- Al7BN8 (Cm), interstitial Zn atom, ordered alloy: HSE (remark: this charge state isn't settled) nearest-neighbour Zn–B distance, charge state -2 1.90 angstrom